Calculated properties

We ran DD-r2SCAN on Ir_Si in quartz (silica) (P3_221) (spin state with total moment 0 μB for defect charge +1 and 1 μB for defect charge 0, metastable form of the defect at charge 0) (remark: a lower electronic state was found; such values missed their lab check) and found that its vertical transition energy for radiative electron capture, initial charge state +1 is 5.11 eV, its vertical optical transition energy for electron ionization at q = 0 is 8.18 eV, its classical (Franck-Condon) emission energy for radiative hole capture at charge 0 is 2.40 eV and its E_abs for hole photoemission to the valence band from q = +1 (vertical) is 5.47 eV. When a C atom (in C2H5Zn; bonded to 2 H, C and Zn) of the adsorbed product of the step O-H* + ZnEt2 → O-ZnEt* + C2H6 on amorphous InGaZnO4 with a surface OH density of 6.9 nm⁻² (adsorption density 0.86 nm⁻²) is calculated with HSE06 ΔSCF on r2SCAN+rVV10 geometries (remark: not checked against measurements; one small patch, and a learned potential made the glass; the surface is metastable, as it has a lower form; the product may have lower forms), the core-level C 1s binding-energy shift (relative to C bonded to 2 H, C and Zn in gaseous ZnEt2) is -0.78 eV.